## Ba₂TiSnO₆ in No. 123, biaxial ε∥ = -3%, (110) plane
PBEsol results
lattice constant a: 5.711 Å
lattice constant c: 3.951 Å
density: 6.932 g/cm³
mean distance to the nearest neighbour: 2.127 Å
shortest distance from Sn to its first shell of neighbours: 1.975 Å
longest distance from Sn to its first shell of neighbours: 2.125 Å

## FeSe in No. 194
PBEsol results
lattice constant a: 3.733 Å
lattice constant c: 4.908 Å
density: 7.560 g/cm³
mean distance to the nearest neighbour: 2.467 Å
experiment: a = 3.637, c = 5.958 Å (NiAs type), density = 6.7 g/cm³ (hexagonal, 298 K)

## tetragonal TiRh
r²SCAN results
lattice constant a: 2.941 Å
lattice constant c: 3.413 Å
density: 8.481 g/cm³
mean distance to the nearest neighbour: 2.690 Å
shortest distance from Rh to its first shell of neighbours: 2.690 Å
longest distance from Rh to its first shell of neighbours: 2.941 Å
experiment: a = 4.173 Å (CuAu type); TiRh (phase not stated): density = 8.31 g/cm³

## InCuO in No. 67
PBEsol results
lattice constant a: 5.938 Å
density: 6.453 g/cm³
mean distance to the nearest neighbour: 1.997 Å

## NbRuCoAl in No. 99, biaxial ε∥ = -1.6%, (001) plane
PBEsol results
lattice constant a: 3.011 Å
lattice constant c: 5.902 Å
density: 8.686 g/cm³
mean distance to the nearest neighbour: 2.563 Å
shortest distance from Co to its first shell of neighbours: 2.543 Å
strain normal to the (001) plane: 1.596 %

## La2WMoN6 in Pmm2
PBE results
lattice constant a: 3.893 Å
lattice constant b: 7.789 Å
lattice constant c: 4.586 Å
density: 7.662 g/cm³
mean distance to the nearest neighbour: 2.019 Å
shortest distance from N to its first shell of neighbours: 1.772 Å

## K₃NiF₅ in No. 127
PBE+U results
lattice constant a: 7.138 Å
lattice constant c: 6.298 Å

## RbC₈ in No. 191
PBEsol results
lattice constant a: 4.962 Å
lattice constant c: 5.608 Å
density: 2.521 g/cm³
mean distance to the nearest neighbour: 1.623 Å

## ScInN₂ in No. 141, 10 GPa
PBEsol results
lattice constant a: 4.507 Å
lattice constant c: 8.948 Å
density: 6.863 g/cm³
mean distance to the nearest neighbour: 2.195 Å
shortest distance from N to its first shell of neighbours: 2.176 Å
longest distance from N to its first shell of neighbours: 2.298 Å

## CsSrCl₃ in No. 63
PBEsol results
lattice constant a: 4.301 Å
lattice constant b: 14.26 Å
lattice constant c: 10.77 Å
density: 3.285 g/cm³
mean distance to the nearest neighbour: 2.970 Å
shortest distance from Cl to its first shell of neighbours: 2.834 Å

## Mg3Ag4In in R-3m, -0.5% biaxial strain in the (0001) plane
r²SCAN results
lattice constant a: 4.670 Å
lattice constant c: 23.11 Å
density: 7.066 g/cm³
mean distance to the nearest neighbour: 2.843 Å
shortest distance from In to its first shell of neighbours: 2.879 Å
longest distance from In to its first shell of neighbours: 2.931 Å

## W2MoSi6 in C222, at 4 GPa
PBEsol results
lattice constant a: 4.550 Å
lattice constant b: 7.888 Å
lattice constant c: 6.559 Å
density: 8.920 g/cm³
mean distance to the nearest neighbour: 2.542 Å
shortest distance from Mo to its first shell of neighbours: 2.550 Å